Simulation summary

Calculations on a surface N atom (bonded to 2 H and Si, and to Zr of the adsorbate; donating an H bond to N; 0.1 Å above the adsorbate-free surface's top heavy atom; one of 3 alike) beside the adsorbed product of the step N-ZrCl3* + NH3 → N-ZrCl2(NH2)* + HCl (earlier: ZrCl4 binds at N-H and loses Cl as HCl) on β-Si3N4(0001) with 6.0 NH2 and 6.0 NH per nm² (coverage 0.67 per nm²) with r2SCAN+rVV10 (remark: the product may have lower forms) yield a N–H bond length of 1.01 Å, a N–Si bond length of 1.74 Å, a nitrogen–zirconium bond distance to the adsorbate of 2.46 Å and a H···N distance as donor D in D–H···N of 2.29 Å.
Calculations on an N atom (in a molecule with no bond to the surface; bonded to 2 H and C; accepting an H bond from O, donating an H bond to O) of intact adsorbed aniline on α-cristobalite SiO2(101) with 4.9 single silanols per nm² (coverage 0.61 per nm²) with r2SCAN+rVV10 yield a N–H bond length of 1.01 Å, a N–C bond length of 1.40 Å, an acceptor···H separation in the H bond accepted from O–H of 1.89 Å, a H···O distance as donor D in D–H···O of 2.09 Å and a Δz above the uppermost heavy atom of the adsorbate-free surface of 1.7 Å.